Calculated properties

1. Ca2ScGaO5 (space group Ima2, No. 46): r²SCAN magnetic moment 0.00 μB per atom
2. Pd2AuBi (space group Fm-3m): r²SCAN magnetic moment 0.00 μB per atom
3. Zn3TeSe2 (space group Cc, No. 9): r²SCAN magnetic moment 0.00 μB per atom
4. CaSi2 (space group I41/amd): r²SCAN magnetic moment 0.00 μB per atom
5. Hf2NbMn8Al (space group P3m1, No. 156): r²SCAN magnetic moment 0.42 μB per atom
6. Mg5Rh3 (space group I4/mmm, No. 139): r2SCAN+rVV10 magnetic moment 0.00 μB per atom
7. stannite Cu2BeSnS4: r²SCAN magnetic moment 0.00 μB per atom
8. KTlSrNb6Cl18 (space group R3): HSE magnetic moment 0.00 μB per atom
9. Sc7ZrB16 (space group P6/mmm, No. 191): r²SCAN magnetic moment 0.00 μB per atom
10. Co2Pt (space group I4/mmm, No. 139): r²SCAN magnetic moment 1.40 μB per atom
11. BaPtSn3 (space group I4mm, No. 107): r2SCAN+rVV10 magnetic moment 0.00 μB per atom
12. Gd3Si2O8Br (space group Ima2, No. 46): r²SCAN magnetic moment 0.00 μB per atom
13. MgMoB4 (space group P6/mmm, No. 191): r2SCAN+rVV10 magnetic moment 0.00 μB per atom
14. MgCu2Ga3 (space group P4mm, No. 99): r²SCAN magnetic moment 0.00 μB per atom
15. WTc2As12 (space group C2/c): r²SCAN magnetic moment 0.00 μB per atom
16. Hg2ZnSe2S (space group Cmc21): r2SCAN+rVV10 magnetic moment 0.00 μB per atom